crystal, space group, case, method, remark, result
layer of Al adatoms on the Al-terminated (100) surface of RuAl, -, in-plane cell area 1.07 nm², rev-vdW-DF2, not checked against measurements; lies above a mixture of thinner and denser layers in rev-vdW-DF2, "adlayer formation energy per adsorbate at 3.7/nm², with bulk Al as the reference state 0.19 eV; adlayer formation energy per adsorbate at 5.6/nm², with bulk Al as the reference state 0.14 eV; adlayer formation energy per adsorbate at 7.4/nm², with bulk Al as the reference state 0.09 eV; adlayer formation energy per adsorbate at 9.3/nm², with bulk Al as the reference state 0.08 eV; adlayer formation energy per adsorbate at 11.2/nm², with bulk Al as the reference state 0.06 eV"
Si2N2O, Cmc21, "vacancy of N next to interstitial H, charge -2, atom: N with 3 Si at 1.68 to 1.93 Å, 2.5 Å from the defect", PBEsol ΔSCF on r2SCAN geometries, such values missed their lab check, N 1s core-level binding energy shift from the defect-free crystal -2.38 eV
cation-codoped polar orthorhombic ZrO2 containing La (6.25% of cation sites) and Nb (6.25% of cation sites), -, "0 GPa, one Zr28La2Nb2O64 quasirandom supercell, spatially uniform +P to −P switching, tetragonal pathway", r2SCAN+rVV10, not checked against measurements; probably an upper bound, ΔE_sw (switching barrier) 23.4 meV per formula unit
C2H2 adsorbed on the Co(0001) surface, -, -, RPBE//rev-vdW-DF2, the same calculation in rev-vdW-DF2 missed its lab check on binding energies, "ΔG of adsorption at 200 °C and a pressure of 10 Pa, harmonic adsorbate model -0.85 eV; ΔG of adsorption at 300 °C and a pressure of 10 Pa, harmonic adsorbate model -0.59 eV; ΔG of adsorption at 400 °C and a pressure of 10 Pa, harmonic adsorbate model -0.34 eV"
monoclinic HfO2(010) between Pt(111) electrodes, -, Hf atom (bonded to 5 O at 1.96 to 2.69 Å and 1 Pt at 2.62 Å; 2.5 Å into the monoclinic HfO2(010) from the electrode's outer plane) in a stack, LAK ΔSCF on r2SCAN geometries, atoms' shifts narrowly missed their lab check; one small model of the interface; the oxide's binding energies are probably too high, "Hf 4f binding-energy shift from gaseous HfF4 (Fermi-level reference for the solid, vacuum-level reference for the gas) -9.50 eV"
amorphous TiO2 with 4.1 OH per nm², -, "tetrakis(dimethylamido)hafnium adsorbed on a full inhibitor layer of bis(dimethylamino)dimethylsilane (bound by SiMe2(NMe2)2 + H* → SiC4H12N* + C2H7N; 2.0 per nm²), less one molecule per cell,, 1.46 nm² cell, gas at 10 Pa", transition-state theory on rev-vdW-DF2//r2SCAN+rVV10, not checked against measurements; one patch of a glass that a learned potential made; with estimated vibrations, "log₁₀ of the equilibrium fractional surface coverage of the undissociated molecule at 250 °C, reactions excluded -4.3"
a-HfO2 slab with 6.7 surface OH per nm², -, "reaction O-H* + Hf(OtBu)4 → O-Hf(OtBu)3* + tBuOH (Hf(OtBu)4 = tetrakis(tert-butoxo)hafnium) at a full inhibitor layer of (dimethylamino)trimethylsilane (bound by SiMe3(NMe2) + H* → SiC3H9* + C2H7N; 2.5 per nm²), less one molecule per cell,, 1.19 nm² slab cell, gas phase at 10 Pa", transition-state theory on HSE06-D3(BJ)//r2SCAN+rVV10, not checked against measurements; crowded by its periodic images; one patch of a glass that a learned potential made; with estimated vibrations, "log10 of the site-normalized net reaction rate in s⁻¹ at 150 °C, with competing channels neglected -9.2; log10 of the site-normalized net reaction rate in s⁻¹ at 250 °C, with competing channels neglected -8.7; log10 of the site-normalized net reaction rate in s⁻¹ at 350 °C, with competing channels neglected -8.4"
clean Mo(110), -, "C atom (bonded to H, 2 C and Mg; one of 2 alike) of intact adsorbed MgCp2, θ = 0.89 nm⁻²", r2SCAN ΔSCF on r2SCAN+rVV10 geometries, "not checked against measurements; partly dissociated, with a bond stretched by over 18%", "core-level C 1s binding-energy shift (relative to C bonded to H, 2 C and Mg in gaseous MgCp2, after adding the adsorbate-free surface's work function) -1.10 eV; initial-state part of the C 1s shift (relative to C bonded to H, 2 C and Mg in gaseous MgCp2, after adding the adsorbate-free surface's work function) 1.40 eV; final-state (screening) part of the C 1s shift (relative to C bonded to H, 2 C and Mg in gaseous MgCp2, after adding the adsorbate-free surface's work function) -2.50 eV"